Calculated properties

When Ag incorporated on the Nb sublattice (AgNb) in zeta-Nb2O5 is calculated with r²SCAN, the Bader charge of the Ag atom in charge state +6 is 1.32 e, the Bader charge of the Ag atom in charge state +5 is 1.30 e, the Bader charge of the Ag atom in charge state +3 is 1.36 e, the Bader charge of the Ag atom in charge state -3 is 1.17 e and the Bader charge of the Ag atom in charge state -4 is 0.86 e.